Q: What does DFT-r2SCAN give for the intermetallic NbCo$_{2}$(10$\bar{1}$0) surface (P6$_{3}$/mmc) (4.1 Å film)?
A: The density of states within about 0.2 eV of the Fermi level is 0.728 states/eV per atom, the spin polarisation near the Fermi level is -30.36 % and the largest spin moment on one atom is 1.972 μB.

Task: estimate the HISS result for the intermetallic Ir$_{2}$In$_{3}$(0001) surface (P$\bar{3}$m1) (5.5 Å film).
Answer: theoretical band gap 0.0 eV